Calculated properties

PbSnSeS2, atomically thin sheet | SCAN (remark: doubtful: it includes the strain energy of another functional's geometry) | enthalpy of mixing from the two-dimensional end members PbSnSe3 and PbSnS3 of the same structure type: 7.388 meV per atom